Simulation summary

## acid dissociation C$_3$H$_{11}$N$_2$⁺ ⇌ C$_3$H$_{10}$N$_2$ + H⁺ in water, ligand, in any protonation state: 1,3-diaminopropane
ωB97M-V/SMD//B3LYP-D4 with 12 explicit outer waters plus a DLPNO-CCSD(T) correction found without them results
remark: the method's mean absolute error on like measurements is 1.0 log units
acid dissociation exponent at 25 °C: 10.1

## H⁺ release from aqueous [MoO$_2$(OH)(H$_2$O)$_3$]⁺ with elimination of H$_2$O to form dissolved [MoO$_2$(OH)$_2$(H$_2$O)]
r2SCAN-D4/SMD//B3LYP-D4 with no outer waters and a literature proton hydration energy results
remark: the same calculation in ωB97M-V/SMD missed its lab check; the method's mean absolute error on like measurements is 4.0 log units
acid dissociation exponent at 25 °C: -5.8

## H⁺ release from aqueous [Co(C$_5$H$_7$O$_2$)(H$_2$O)$_4$]⁺ with elimination of H$_2$O to form dissolved [Co(C$_5$H$_7$O$_2$)(OH)(H$_2$O)$_2$], ligand, in any protonation state: acetylacetonate
r2SCAN-D4/SMD//B3LYP-D4 with no outer waters and a literature proton hydration energy results
remark: the same calculation in ωB97M-V/SMD missed its lab check; the method's mean absolute error on like measurements is 4.0 log units
acid dissociation exponent at 25 °C: 10.3

## [Ge(C$_2$H$_3$O$_2$)(OH)$_4$]⁻ + H$_2$O = [Ge(C$_2$H$_3$O$_2$)(OH)$_5$]²⁻ + H⁺ (aqueous), ligand, in any protonation state: acetate
r2SCAN-D4/SMD//B3LYP-D4 with no outer waters and a literature proton hydration energy results
remark: the same calculation in ωB97M-V/SMD missed its lab check; the method's mean absolute error on like measurements is 4.0 log units
acid dissociation exponent at 25 °C: 18.1

## acid dissociation [MoO(O$_2$)$_2$(OH)]⁻ ⇌ [MoO$_2$(O$_2$)$_2$]²⁻ + H⁺ in aqueous solution, ligand, in any protonation state: peroxide
LC-ωPBE-D3(BJ)/SMD//B3LYP-D4 with no outer waters and a literature proton hydration energy results
remark: the same calculation in ωB97M-V/SMD missed its lab check; the method's mean absolute error on like measurements is 4.1 log units
acid dissociation exponent at 25 °C: 14.1

## acid dissociation [Si(C$_6$H$_6$O$_7$)(OH)$_3$]⁻ ⇌ [Si(C$_6$H$_5$O$_7$)(OH)$_3$]²⁻ + H⁺ in aqueous solution, ligand, in any protonation state: citrate
ωB97M-V/SMD//B3LYP-D4 with no outer waters and a literature proton hydration energy results
remark: this method missed its lab check; the method's mean absolute error on like measurements is 4.1 log units
acid dissociation exponent at 25 °C: 4.9
Δ$_r$G° at 25 °C: 28.1 kJ/mol

## deprotonation of [Zr(H$_3$SiO$_4$)(OH)$_3$(H$_2$O)$_2$] to [Zr(H$_3$SiO$_4$)(OH)$_4$(H$_2$O)]⁻ and H⁺ in aqueous solution, ligand, in any protonation state: silicate
ωB97M-V/SMD//B3LYP-D4 with 12 explicit outer waters results
remark: this method missed its lab check; the method's mean absolute error on like measurements is 1.6 log units
acid dissociation exponent at 25 °C: 10.6
Δ$_r$G° at 25 °C: 60.5 kJ/mol

## the aqueous equilibrium [Ga(C3H3O4)(H2O)5]²⁺ ⇌ [Ga(C3H2O4)(H2O)4]⁺ + H2O + H⁺, ligand, in any protonation state: malonate
ωB97M-V/SMD//B3LYP-D4 with no outer waters and a literature proton hydration energy results
remark: this method missed its lab check; the method's mean absolute error on like measurements is 4.1 log units
acid dissociation exponent at 25 °C: -5.4
Δ$_r$G° at 25 °C: -31.1 kJ/mol